DFT results

Calculations on K4BiPu3S8 (R-3m) with r2SCAN+rVV10 yield a K 3p electron count per atom (filled states) of 6.0, an occupied K 3p band center relative to the valence band maximum of -14.13 eV, a Bi 6s electron count per atom (filled states) of 1.9, an occupied Bi 6s band center relative to the valence band maximum of -10.44 eV, a Bi 6p electron count per atom (filled states) of 2.1 and a Pu 6d electron count per atom (filled states) of 2.0.

Calculations on orthorhombic Mn₄LaSr₃O₁₂ (Pmm2) with r2SCAN+U yield an O 2p electron count per atom (filled states) of 5.1 and an occupied O 2p band center relative to the Fermi level of -3.17 eV.